Calculated properties

BaBiAsO6 in P312 by MACE-MPA-0 (machine-learned potential) => elastic constant C44 27.32 GPa, Poisson's ratio (Voigt–Reuss–Hill average) 0.319, polycrystalline longitudinal elastic wave velocity vl 4.610 km s⁻¹, polycrystalline transverse sound velocity 2.378 km s⁻¹, Debye temperature ΘD from the average sound velocity 313.2 K